DFT results

We ran DFT-PBEsol on cubic ReO3 (Pm-3m) and found that its electron-phonon coupling constant λ is 0.201 and its electronic MFP λ_e (T = 300 K) is 26.45 nm.
We ran MS2 on strontium gold copper silicide (SrAuCuSi2) (#119) (remark: doubtful: it includes the strain energy of another functional's geometry) and found that its E_form is -0.3 eV/atom.
We ran r2SCAN+rVV10 on GeSb2Te4 (#160) (uniaxial [11-20] strain of +2%) and found that its cell volume per atom is 32 Å^3/atom.
We ran PET-OMat-S (machine-learned potential) on Ga5AlPAs5 (P3m1) and found that its Hill shear modulus is 39.93 GPa, its aggregate Young's modulus Y (VRH) is 98.83 GPa, its C11 is 120.5 GPa, its C12 is 41.61 GPa, its C13 is 25.10 GPa and its C33 is 139.9 GPa.
We ran PET-OMat-S (machine-learned potential) on Al2As3In6P5 (#8) and found that its K_0 is 59 GPa.
When O2Si (#33) is calculated with DFT-PBEsol, the K_0 is 16 GPa. As measured, O2Si (amorphous) has a bulk modulus of 36 GPa (adiabatic).
We ran HSE06+D3(BJ) on bismuth rhodium iodide (BiRhI6) (#5) (uniaxial [100] strain of -1.5%) and found that its lowest Γ-point phonon frequency excluding acoustic modes (imaginary reported as negative) is 22.01 cm-1.
When beryllium cadmium telluride (BeCd4Te5) (#82) (2 GPa) is calculated with DFT-PBEsol, the cell volume per atom is 30 Å^3/atom.
When the Ti-Ru compound Ti3Ru (#123) is calculated with SCAN, the calculated band gap E_g is 0.0 eV.
When two-layer pseudowollastonite (CaO3Si) (+2% equibiaxial strain in (001), other strain components zero) is calculated with DFT-HSE06, the calculated E_g^dir is 6.391 eV.
We ran DFT-HSE06 on Cd3Hg2Se4Te2Zn (#8) and found that its E_form is -0.6 eV/atom.
We ran DFT-HSE06 on Sr2CoZnO2Se2 (P3m1) (-1% uniaxial strain along [11-20]) (remark: not the ground state) and found that its lowest Γ-point phonon frequency excluding acoustic modes (imaginary reported as negative) is 53.19 cm-1.